Computed values

Within r2SCAN with HSE06 band edges, an O atom occupying a N lattice site (ON) in magnesium zirconium nitride MgZrN$_{2}$ (R$\bar{3}$m, rhombohedral) (in the growth that favours it most) (remark: further charges may be stable) is found to have a formation energy with the Fermi level at midgap of -0.19 eV.

An Al atom occupying a Hf lattice site (AlHf) in barium hafnium fluoride Ba$_{3}$HfF$_{10}$ (Cmcm, orthorhombic) (in the growth that favours it most) was studied in r2SCAN with HSE06 band edges (remark: further charges may be stable), where its formation energy with the Fermi level at midgap equals -0.48 eV.

Within r2SCAN with HSE06 band edges, a N atom occupying an O lattice site (NO) in magnesium hafnium oxide MgHf$_{2}$O$_{5}$ (Cmcm, orthorhombic) (site 8f at 0 0.31 0.07, in the growth that favours it most) is found to have a formation energy with the Fermi level at midgap of 1.31 eV.

Within r2SCAN with HSE06 band edges, Mg on Ga's site in BaCaGa4O8 (Imm2) (in the growth that favours it most) is found to have a formation energy with the Fermi level at midgap of 1.14 eV.

A native Cd interstitial ($\mathrm{Cd_{i}}$) in ordered Mg$_{0.5}$Cd$_{0.5}$O (R3m, rhombohedral) (in the growth that favours it most) was studied in r2SCAN with HSE06 band edges (remark: further charges may be stable), where its formation energy with the Fermi level at midgap equals 0.11 eV.

Within r2SCAN with HSE06 band edges, a Co atom occupying a Ti lattice site (CoTi) in ordered PbZr$_{0.5}$Ti$_{0.5}$O$_{3}$ (R3m, rhombohedral) (in the growth that favours it most) (remark: further charges may be stable) is found to have a formation energy with the Fermi level at midgap of 0.46 eV.

Within r2SCAN with HSE06 band edges, a Ti antisite on the Zr site (TiZr) in lead zirconium titanium oxide Pb$_{3}$ZrTi$_{2}$O$_{9}$ (Cm, monoclinic) (in the growth that favours it most) (remark: Its formation energy is below zero at every Fermi level, so either the crystal takes up this defect in bulk, or a competing phase that would limit it isn't listed) is found to have a formation energy with the Fermi level at midgap of -0.19 eV.

The Sn vacancy (VSn) in strontium tin oxide SrSnO$_{3}$ (Imma, orthorhombic) (in the growth that favours it most) was studied in r2SCAN with HSE06 band edges (remark: The perfect crystal gains by a distortion that a defect or a carrier set off in another calculation, so it is probably unstable at 0 K, and these numbers are for the undistorted form), where its formation energy with the Fermi level at midgap equals 6.42 eV.

Cl on O's site in C12H12CaN2O8 (P21/c) (site 4e at 0.3 0.57 0.54, in equilibrium with the phases into which the crystal would decompose) was studied in r2SCAN+rVV10 with HSE06 band edges, where its formation energy with the Fermi level at midgap equals 1.35 eV.

Pm on Ca's site in CaBi6V4O20 (P-1) (in the growth that favours it most) was studied in r2SCAN with HSE06 band edges (remark: further charges may be stable), where its formation energy with the Fermi level at midgap equals -0.48 eV.

A Mo atom occupying a vanadium lattice site ($\mathrm{Mo_{V}}$) in epsilon-Ag$_{2}$O$_{11}$V$_{4}$ (site 4i at 0.15 0 0.15, in equilibrium with the phases into which the crystal would decompose) was studied in r2SCAN with HSE06 band edges (remark: further charges may be stable), where its formation energy with the Fermi level at midgap equals -0.65 eV.

A Co atom occupying a Zn lattice site ($\mathrm{Co_{Zn}}$) in silver zinc vanadium oxide AgZnVO$_{4}$ (I$\bar{4}$, tetragonal) (in equilibrium with the phases into which the crystal would decompose) was studied in r2SCAN with HSE06 band edges (remark: further charges may be stable), where its formation energy with the Fermi level at midgap equals 1.02 eV.

Within r2SCAN with HSE06 band edges, Nb on Si's site in α-Si3N4 (P31c) (site 6c at 0.08 0.51 0, in the growth that favours it most) is found to have a formation energy with the Fermi level at midgap of 2.81 eV.

Within r2SCAN with HSE06 band edges, a Hf atom occupying a Zr lattice site (HfZr) in ferroelectric orthorhombic O$_{2}$Zr (in the growth that favours it most) (remark: further charges may be stable) is found to have a formation energy with the Fermi level at midgap of 0.07 eV.

An As atom occupying a Ge lattice site (AsGe) in GeO$_{5}$Sr$_{3}$ (P4/ncc, tetragonal) (in the growth that favours it most) was studied in r2SCAN with HSE06 band edges, where its formation energy with the Fermi level at midgap equals 0.14 eV.

A H interstitial defect ($\mathrm{H_{i}}$) in barium titanium oxide Ba$_{3}$Ti$_{2}$O$_{7}$ (Fmm2, orthorhombic) (in the growth that favours it most) was studied in r2SCAN with HSE06 band edges, where its formation energy with the Fermi level at midgap equals 0.23 eV.